First-principles data

an adlayer of N(CH3)2 on Al-terminated Ni2Al3(10-11), 1.21 nm² cell
functional: rev-vdW-DF2
remark: not checked against measurements
adlayer formation energy per adsorbate at 0.8 nm⁻², from CH4(g), NH3(g) and H2(g): 0.33 eV
adlayer formation energy per adsorbate at 1.7 nm⁻², from CH4(g), NH3(g) and H2(g): 0.26 eV
adlayer formation energy per adsorbate at 2.5 nm⁻², from CH4(g), NH3(g) and H2(g): 0.44 eV
adlayer formation energy per adsorbate at 3.3 nm⁻², from CH4(g), NH3(g) and H2(g): 0.58 eV
adlayer formation energy per adsorbate at 4.1 nm⁻², from CH4(g), NH3(g) and H2(g): 0.71 eV
adlayer formation energy per adsorbate at 5.0 nm⁻², from CH4(g), NH3(g) and H2(g): 0.91 eV

ferroelectric orthorhombic (Pca2_1) Hf0.5Zr0.5O2(111) sandwiched between short-circuited Rh(111) electrodes, 6 cation planes thick, ordered alloy, fcc Rh strained to fit the film, abrupt single-domain model, polarization counted from cubic fluorite, with 1/2 O added for each outermost cation at its top interface
functional: TASK on r2SCAN+rVV10 geometries
remark: not checked against measurements
interface-averaged electron Schottky barrier in the up-polarized state minus that in the down-polarized state: 0.09 eV

H2O2 + HfF3(NH2) reaction yielding NH3 + HfF3(OOH) in water, 1 M in pure H2O, no dissociation, no explicit solvent waters
functional: ωB97M-V/SMD//B3LYP-D4
remark: checked against only a few measurements
ΔrG(25 °C): -71.0 kJ mol⁻¹
electronic energy of reaction: -79.5 kJ mol⁻¹

rhombohedral AlF3, Re_Al
functional: DFT-r2SCAN
remark: this charge state isn't settled
nearest-neighbour Re–F distance, charge state 0: 2.01 Å
rhenium displacement from the lattice site in the 0 charge state: 0.00 Å
nearest-neighbour Re–F distance, charge state -1: 2.09 Å
rhenium displacement from the lattice site in the -1 charge state: 0.00 Å
nearest-neighbour Re–F distance, charge state -2: 1.95 Å
rhenium displacement from the lattice site in the -2 charge state: 1.04 Å

clean Al(111), surface Al atom (bonded to 9 Al, and to Ta of the adsorbate; level with the adsorbate-free surface's top heavy atom) beside intact adsorbed TaCl5, adsorbed at a surface density of 0.91 × 10¹⁴ per cm²
functional: RPBE ΔSCF on r2SCAN+rVV10 geometries
remark: its lab check passed, but had no case like this
binding energy of the Al 2p3/2 photoemission line (zero at the Fermi level, calibrated using one measured line): 72.48 eV
ΔEB(Al 2p3/2) relative to the substrate line: -0.16 eV

baddeleyite-type HfO2, F_O–Ba_Hf pair, lowest-energy structure taken separately for each charge
functional: DFT-HSE06
remark: not checked against measurements
shift of the defect formation energy on -1.5% hydrostatic volume change, q = -3, Fermi level pinned at the valence band maximum: 414 meV
shift of the defect formation energy on +1.5% hydrostatic volume change, q = -3, Fermi level pinned at the valence band maximum: -363 meV
strain-induced shift in formation energy under -2% in-plane biaxial strain on (001), q = -3, EF = E_VBM: 791 meV
formation energy relative to the unstrained crystal at -1% strain under [100] uniaxial stress, charge -3, Fermi energy at the valence band edge: 162 meV
formation energy relative to the unstrained crystal at +1% strain under [100] uniaxial stress, charge -3, Fermi energy at the valence band edge: -170 meV

amorphous Ga-Zn oxide (Ga:Zn = 2:1), Ga atom (bonded to 4 O; 3.74 Å from the defect) at an O vacancy with one H 2.8 Å away (charge -1; as H on metal; the missing O was bonded to 2 Ga and 1 Zn; the metals nearest to the vacant site are Ga at 1.5 Å, Ga at 1.5 Å, Zn at 2.6 Å, Ga at 3.5 Å and Zn at 3.5 Å)
functional: LAK on r2SCAN geometries
remark: such values missed their lab check; a learned potential made the glass; metals trap two of the electrons
⁷¹Ga quadrupolar coupling constant C_Q: 12.7 MHz

α-Ga2O3, B_Ga, orientationally averaged, 1×10²⁰ cm⁻³ defects in the +4 charge state, B displaced from the lattice site on relaxation, without phonon–carrier scattering
functional: PBEsol (partly with r2SCAN force constants) + T-matrix and Boltzmann transport
remark: the same calculation in r2SCAN missed its lab check on dopants that give free carriers; the defect's scattering is probably a little low; rough, as an atom is too loosely held to be harmonic
lattice thermal conductivity κL at room temperature including only the force-constant perturbation of the defect: 8.87 W/m·K

Ru(Me-amd)2(CO)2 adsorbed on Ru(0001) precovered with 5.0 CH3 per nm², 1.59 nm² cell, Me-amd: N,N'-dimethylacetamidinate
functional: r2SCAN+rVV10//rev-vdW-DF2
remark: the same calculation in rev-vdW-DF2 missed its lab check on clean surfaces; it binds differently on the clean surface
change in E_ads with respect to the pristine surface (positive = less strongly bound): 2.89 eV

hexagonal La2O3 (P-3m1), migration of the tantalum interstitial, path: the lowest for long-range travel within one plane, charge +2
functional: DFT-HSE06
remark: a rival form or path lies close; the supercell may bias an open shell's anisotropy; not checked against measurements
lowest principal value of the elastic dipole difference, saddle point minus orientation-averaged ground state (positive = expansive): 8.8 eV
middle eigenvalue of ΔP = P_saddle − ⟨P_ground state⟩, with ⟨ ⟩ the average over orientations (positive for lattice expansion): 11.1 eV
max. principal value of the migration dipole tensor, transition state minus orientational average of the ground state (> 0 for expansion): 16.7 eV

indium gallium oxide (amorphous, 2 In per 1 Ga), In atom (with a share of the trapped electrons; neighbours O at 2.17, 2.23, 2.23 and 2.28 Å; nearest metal In at 3.07 Å; 5.59 Å from the defect) at interstitial H (charge -1; as a hydroxyl; nearest metals In at 2.6 Å, In at 2.6 Å, Ga at 2.8 Å, Ga at 2.9 Å and In at 2.9 Å)
functional: HSE06 ΔSCF on r2SCAN geometries
remark: not checked against measurements; a learned potential made the glass; it may ionize in a larger cell; metals trap two of the electrons, and in HSE06 such forms are almost never as stable as charge +1; includes a lasting rearrangement of the glass; without the cell's charged background, about 0.2 eV higher per unit of positive charge
ΔEB(In 3d) with respect to the pristine-film In average: -0.66 eV

corundum (Al2O3), N_i, charge state +3
functional: DFT-PBEsol
minimum principal value of the onsite force-constant tensor Φii of the nitrogen atom: 24.0 eV/Å²
intermediate principal on-site spring constant k_mid of nitrogen: 24.0 eV/Å²
N self-force constant along the stiffest principal axis: 40.2 eV/Å²